First-principles data

1. InGaZnO4 in a low-density amorphous state at 5.53 g/cm³, O atom (neighbours Ga at 1.82 Å (which has 4 O), Zn at 1.94 Å (4 O), In at 2.07 Å (4 O); 3.28 Å from the defect) at an O vacancy (charge +1; the missing O was bonded to 2 In and 1 Ga; nearest metals Ga at 1.9 Å, In at 1.9 Å, In at 2.5 Å, Zn at 3.2 Å and In at 3.5 Å): LAK on r2SCAN geometries (remark: a learned potential made the glass; this form is never the stable one in HSE06) spin-up minus spin-down s-electron count in the atomic PAW sphere 0.004 electrons, p-projected spin density integrated over the atomic PAW sphere 0.049 electrons
2. bare tungsten(110), reaction CoCp2 → C10H9Co* + H* (by C-H scission; CoCp2 = bis(cyclopentadienyl)cobalt), surface cell area 1.13 nm²: r2SCAN+rVV10 (remark: this method missed its lab check on barriers; the adsorbed molecule has a nearly broken bond) barrier height measured from the adsorbed state 0.54 eV
3. gas-phase dipolar dissociation e⁻ + RuBr(CO)3 → RuBr(CO)2⁻ + CO⁺ + e⁻: r2SCAN-D4//ωB97X-D3(BJ) (remark: not checked against measurements) thermodynamic threshold energy at 0 K 12.45 eV
4. Fe(CO)2(NH3)⁺ + CO + 2e⁻ channel in electron ionization of gas-phase Fe(CO)3(NH3): B2GP-PLYP-D3(BJ)//ωB97X-D3(BJ) (remark: not checked against measurements; spin-contaminated) thermodynamic threshold energy at 0 K 7.42 eV
5. one Ru atom on a free-standing pristine MoSe2 monolayer with the trigonal prismatic 1H structure, saddle-point geometry for through-sheet diffusion: r2SCAN+rVV10 sheet deformation energy 4.32 eV
6. a-HfO2, reaction Hf-O + H2 → Hf-H + H-O of one molecule with one Hf-O bond, one representative bond of length 2 Å between the attacked Hf (bound to 5 O) and the departing O (bound to 4 Hf, at 102°, 108° and 123° to the bond): PBE0-D3(BJ) on r2SCAN+rVV10 geometries (remark: a learned potential made the glass) calculated Eg (Γ point, unreacted cell without the molecule) 6.11 eV, calculated Eg (supercell, Γ, pre-reaction complex) 6.15 eV
7. the gas-phase reaction SbH2(OiPr) → SbH2 + OiPr: ωB97M(2)//PBE0-D3(BJ) (remark: not checked against measurements) bond dissociation enthalpy, ΔH_298 280.4 kJ/mol
8. short-circuited Al/o-HfO2/Al heterostructure (polar Pca2_1 phase, all layers (111)-oriented), 6 cation planes thick, fcc Al strained to fit the film, abrupt single-domain model, polarization counted from cubic fluorite, at the interface that the polarization points toward: r2SCAN+rVV10 (remark: not checked against measurements) distance between the film's outermost cation plane and the first electrode plane 2.94 Å, out-of-plane buckling of the electrode's atomic layer adjacent to the film 0.44 Å, Bader charge per unit area of the electrode half nearer the interface 0.85 e/nm², average Bader charge of the film's outermost O atoms -1.42 e, Δz_max of the film's O beyond its outermost cations 0.89 Å
9. Si2Cl6 adsorbed on TiN(111), with a full layer of NH in the places of the next N, coverage 1.08 per nm², intact: r2SCAN+rVV10 (remark: an idealized termination) Q_Bader(adsorbate), net -0.02 e, Φ(with adsorbate) − Φ(without adsorbate) 0.08 eV
10. interstitial F in a stack of monoclinic ZrO2(010) between TiN(001) electrodes, 1.9 Å from the electrode's outer plane at interface 1, 9.2×10¹³ per cm²: r2SCAN meta-GGA (remark: one site in one model; the defect moves or rebonds away from this site; not checked against measurements) defect formation energy, EF set by the metal electrode, μ from the total energy of the F2 molecule -5.13 eV
11. the gas-phase dissociative ionization e⁻ + Ge(OH)(dmap) → Ge(dmap)⁺ + OH + 2 e⁻, dmap: 1-dimethylamino-2-propoxo: r2SCAN-D4//ωB97X-D3(BJ) (remark: not checked against measurements) thermodynamic threshold energy at 0 K 9.58 eV
12. HfO2 in the polar orthorhombic Pca2_1 structure with La replacing 6.25% of the cations and O vacancies on 1.56% (compensating) and 1.56% (uncompensated) of the O sites, fully relaxed Hf30La2O62 supercell, one special quasi-random structure: r2SCAN meta-GGA (remark: not checked against measurements) isotropic aggregate bulk modulus, (KV + KR)/2 200 GPa, VRH shear modulus 104 GPa